Computed values

According to DFT (r2SCAN), Ca2Cu3AgGa4 in P-4m2 has a spectral extent of optical hyperbolicity of 0.00 eV and an average interband ε₂ between 800 and 2500 nm of 30.

According to DFT (r2SCAN), CaPd2Zn2 in I4/mmm has a spectral extent of optical hyperbolicity of 0.00 eV and an average interband ε₂ between 800 and 2500 nm of 42.

According to DFT (r2SCAN), Ta6NbW2 in C2/m has a spectral extent of optical hyperbolicity of 0.00 eV and an average interband ε₂ between 800 and 2500 nm of 38.

At the DFT (r2SCAN) level, Y6AgS4 in Cmcm shows a spectral extent of optical hyperbolicity of 0.00 eV and an average interband ε₂ between 800 and 2500 nm of 29.

According to DFT (r2SCAN), SrPd2As2 in I4/mmm has a spectral extent of optical hyperbolicity of 0.00 eV and an average interband ε₂ between 800 and 2500 nm of 26.

According to DFT (r2SCAN), ScMg4Ga5 in P4/mmm has a spectral extent of optical hyperbolicity of 0.00 eV and an average interband ε₂ between 800 and 2500 nm of 68.

According to DFT (r2SCAN), SrCu3Sn2 in C2/m has a spectral extent of optical hyperbolicity of 0.00 eV and an average interband ε₂ between 800 and 2500 nm of 27.

According to DFT (r2SCAN), ZrPt4Zn3 in Pmma has a spectral extent of optical hyperbolicity of 0.00 eV and an average interband ε₂ between 800 and 2500 nm of 38.

According to DFT (r2SCAN), Mg4Pt in Pbam has a spectral extent of optical hyperbolicity of 0.00 eV and an average interband ε₂ between 800 and 2500 nm of 31.

At the r2SCAN+rVV10 level, TaSeS in P-3m1 shows a spectral extent of optical hyperbolicity of 0.23 eV and an average interband ε₂ between 800 and 2500 nm of 2.1.

According to DFT (r2SCAN), Y2Au5Zn5 in Pmmm has a spectral extent of optical hyperbolicity of 0.00 eV and an average interband ε₂ between 800 and 2500 nm of 44.

At the DFT (r2SCAN) level, Sc2IrCu in P4/mmm shows a spectral extent of optical hyperbolicity of 0.00 eV and an average interband ε₂ between 800 and 2500 nm of 24.

At the DFT (r2SCAN) level, FeNi2CuN in P4/mmm shows a spectral extent of optical hyperbolicity of 0.00 eV and an average interband ε₂ between 800 and 2500 nm of 35.

According to DFT (r2SCAN), BaPt4Al6 in P-6m2 has a spectral extent of optical hyperbolicity of 0.00 eV and an average interband ε₂ between 800 and 2500 nm of 50.

At the DFT (r2SCAN) level, Y2Ni4ZnSi3 in P-4m2 shows a spectral extent of optical hyperbolicity of 0.00 eV and an average interband ε₂ between 800 and 2500 nm of 31.

According to DFT (r2SCAN), IrGaAl4 in I4_1/amd has a spectral extent of optical hyperbolicity of 0.00 eV and an average interband ε₂ between 800 and 2500 nm of 30.